Calculated properties

r2SCAN+rVV10 gives a film of hexagonal carbon (0001) on GeAsSe (001) a smallest cross-interface atomic separation of 3.29 Å and a potential step due to the interface dipole of -0.17 eV.
r2SCAN+rVV10 predicts that a film of titanium disilicide (021) [Cmcm] on cubic zinc sulfide (110) has a smallest cross-interface atomic separation of 2.17 Å and a potential step due to the interface dipole of 0.38 eV.
r2SCAN+rVV10 predicts that a film of palladium (100) on tribarium silicate (001) has a smallest cross-interface atomic separation of 2.06 Å and a potential step due to the interface dipole of 3.83 eV.
r2SCAN+rVV10 predicts that a film of Ti$_2$AlN (0001) on tellurium dioxide (110) has a smallest cross-interface atomic separation of 1.79 Å and a potential step due to the interface dipole of 0.72 eV.
r2SCAN+rVV10 gives P-6m2 NbN(10-10) on F-43m AlP(110) a smallest cross-interface atomic separation of 1.79 Å and a potential step due to the interface dipole of 1.13 eV.
r2SCAN+rVV10 gives I41/amd Sn(110) on Imma SiB3(010) a smallest cross-interface atomic separation of 2.27 Å and a potential step due to the interface dipole of -1.49 eV.
r2SCAN+rVV10 predicts that a film of niobium diantimonide (20$\bar{1}$) on strontium oxide (100) has a smallest cross-interface atomic separation of 2.17 Å and a potential step due to the interface dipole of 2.46 eV.
r2SCAN+rVV10 predicts that P63/mmc V2GaC(10-10) on F-43m InAs(110) has a smallest cross-interface atomic separation of 2.49 Å and a potential step due to the interface dipole of -0.04 eV.
r2SCAN+rVV10 predicts that P4/mbm Hf3Si2(100) on P21/c LaVO4(001) has a smallest cross-interface atomic separation of 2.08 Å and a potential step due to the interface dipole of -0.61 eV.
r2SCAN+rVV10 predicts that a film of diiron boride (001) on orthorhombic bismuth vanadate (010) has a smallest cross-interface atomic separation of 1.40 Å and a potential step due to the interface dipole of 0.23 eV.
r2SCAN+rVV10 predicts that a film of PdCoO$_2$ (0001) on KLaTe$_2$ (10$\bar{1}$4) has a smallest cross-interface atomic separation of 2.50 Å and a potential step due to the interface dipole of 1.06 eV.
r2SCAN+rVV10 gives a film of LaCu$_2$ (0001) on Ag$_2$BaS$_2$ (0001) a smallest cross-interface atomic separation of 2.36 Å and a potential step due to the interface dipole of 0.21 eV.
r2SCAN+rVV10 predicts that R-3m Ti5Al2C3(0001) on F-43m BAs(110) has a smallest cross-interface atomic separation of 2.21 Å and a potential step due to the interface dipole of -0.06 eV.
r2SCAN+rVV10 gives a film of indium monotelluride (100) on barium magnesium fluoride (010) a smallest cross-interface atomic separation of 2.84 Å and a potential step due to the interface dipole of 0.27 eV.
r2SCAN+rVV10 predicts that P63/mmc RhTe(10-10) on P63/m Si3N4(10-10) has a smallest cross-interface atomic separation of 2.08 Å and a potential step due to the interface dipole of -1.02 eV.
r2SCAN+rVV10 predicts that a film of praseodymium (0001) on calcium oxide (100) has a smallest cross-interface atomic separation of 2.57 Å and a potential step due to the interface dipole of 2.35 eV.